Simulation summary

bare (111)-oriented copper surface, N atom (bonded to 3 Cu of the surface) of adsorbed atomic N, surface coverage 1.14 nm⁻² by r²SCAN+rVV10 -> bond length N-Cu (to the surface) 1.82 Å, height above the adsorbate-free surface's top heavy atom 1.1 Å